Calculated properties

With r2SCAN+rVV10, we obtain for an unsupported 6-cation-layer slab model of the (100) surface of cubic fluorite CeO2 (Fm-3m) (with 3 adsorbed H2O per face in a 29 Å² surface unit cell) (remark: not checked against measurements) an energy relative to the bulk cubic (fluorite, Fm-3m) phase and free H2O at 0 K of -101.3 meV per cation.